First-principles data

With LDA, we obtain for K4Br3Cl (Im-3m) a hole mass (harmonic mean over directions) of 0.991 m_e.

Calculations on MgPbO2 (P4mm) with vdW-DF-cx yield a volume of 16.5 Å³/atom.